Simulation summary

According to transition-state theory on optB88-vdW//r²SCAN+rVV10 (no better than guessing on published processes), the initial uptake of bis(cyclopentadienyl)dihydridomolybdenum after the inhibitor (dimethylamino)trimethylsilane (100 Pa; a layer with a one-molecule gap in each cell wherever it stays) on bare W(110) versus amorphous Si3N4 with surface densities of 4.3 nm⁻² NH2 and 4.3 nm⁻² NH (precursor at 10 Pa) (remark: r2SCAN+rVV10 missed its lab check on sticking probabilities; first steps on ideal surfaces, not a film's selectivity; one patch of a glass that a learned potential made; the slab has a lower form; this approach missed its lab check on selectivity; uptake on W(110) may be too high) has an orders of magnitude by which uptake on W(110) is faster than on Si3N4 at 150 °C of 18.5, an orders of magnitude by which uptake on W(110) is faster than on Si3N4 at 250 °C of 16.1 and an orders of magnitude by which uptake on W(110) is faster than on Si3N4 at 350 °C of 14.3.